At the GFN1-xTB (tight binding) level, ruthenium shows a shear modulus (Hill average) of 146.8 GPa, a Young's modulus (Hill average) of 359.3 GPa, an energy relative to the fcc structure of -24.56 meV/atom, a Poisson's ratio (Hill average) of 0.224, a longitudinal speed of sound in a polycrystal of 5.878 km/s and a transverse speed of sound in a polycrystal of 3.506 km/s. Experiment gives Ru (P63/mmc) a shear modulus of 172.6 GPa, a Young's modulus of 411.88 GPa, a Poisson's ratio of 0.251 (hcp), a longitudinal speed of sound of 6530 m/s (hcp, 293 K) and a transverse speed of sound of 3740 m/s (hcp).
At the DFT (PBEsol) level, Sn2ZnBi2 (I4/mmm) shows an energy of formation of 0.23 eV per atom.
At the EAM (force field) level, TiCu2Al (P63/mmc) shows a bulk modulus of 78 GPa.
At the HSE06 hybrid DFT level, SrNb6O16 (Amm2) shows a mean electron mass of 0.60 electron masses.
According to DFT (PBEsol), NiSi3Ta (P2/m) has a mean distance from the Ta site to its 14 nearest neighbours of 2.907 Å.
According to PET-OMAD-S (machine-learned potential), AlCu2Y (Fm-3m) has a shear modulus (Hill average) of 20.13 GPa, a Young's modulus (Hill average) of 56.41 GPa, an elastic constant C11 of 132.8 GPa, an elastic constant C12 of 76.54 GPa, an elastic constant C44 of 16.06 GPa and a Poisson's ratio (Hill average) of 0.401.
At the SevenNet-l3i5 (machine-learned potential) level, BiCdIn3 (P2_1/m) (remark: doubtful: it relaxed to a cell whose proportions differ from the given one's by over 8%) shows a volume of 28.6 Å³ per atom.
At the DFT-LDA level, delafossite copper indium oxide (R-3m) (-1% [1-100] uniaxial strain) shows a lowest optical phonon at the zone centre (negative if imaginary) of 118.8 cm⁻¹.
According to PBEsol+DMFT, CrO6ScTi2 (R3) has a largest lasting moment of a d shell in the paramagnet of 2.854 μB and a largest instantaneous moment of a d shell of 2.995 μB.
At the DFT (PBEsol) level, Mn2STe (I-42d) (remark: not the ground state) shows a lowest optical phonon at the zone centre (negative if imaginary) of 53.96 cm⁻¹.
According to r2SCAN+rVV10, Hf2MgN (C2/m) has a density of states within about 0.2 eV of the Fermi level of 0.505 states/eV per atom and a mean Fermi velocity of 3.973 10⁵ m/s.
According to PET-OMAD-S (machine-learned potential), MgHg2Pb2Se5 (I-4m2) (remark: without LO-TO splitting) has a top optical phonon of 272 cm⁻¹.
According to DFT (PBEsol), KRbTeZn (F-43m) has a hole mass (harmonic mean over directions) of 0.505 m_e, a shear modulus (Hill average) of 9.09 GPa, a Young's modulus (Hill average) of 22.97 GPa, an elastic constant C11 of 23.54 GPa and an elastic constant C12 of 12.54 GPa.
At the HSE06 hybrid DFT level, sodium hexafluoroiridate(IV) (P-31m) shows a volume of 13.6 Å³ per atom.
At the HSE06 hybrid DFT level, Al2CoIr2ReTi2 (P-4m2) (remark: doubtful) shows an energy of formation of -0.96 eV per atom.
At the r2SCAN meta-GGA level, T′-La438 (remark: doubtful: two programs disagree under PBEsol) shows a density of states within about 0.4 eV of the Fermi level of 0.217 states/eV per atom.